Calculated properties

1. CdZnSSe (P3m1, trigonal), -1.6% (0001) biaxial strain: PET-MAD-S 1.6 (machine-learned potential) (remark: without LO-TO splitting) highest phonon wavenumber at q = 0 (without LO–TO splitting) 339 1/cm
2. MoPt2 (Immm, orthorhombic): vdW-DF-cx (remark: without LO-TO splitting) highest phonon wavenumber at q = 0 (without LO–TO splitting) 188 1/cm